Calculated properties

* bare Al(111) surface, Mo atom (in C6MoO5; bonded to 6 C) of reacted Mo(CO)6 (split into C6MoO5 (on Al) and O (on Al)), coverage 0.91 per nm²: r²SCAN+rVV10 (remark: other products may be lower) min. Mo-C bond distance 2.00 Å, largest bonded Mo–C distance 2.34 Å, height relative to the topmost heavy atom of the surface before adsorption 3.2 Å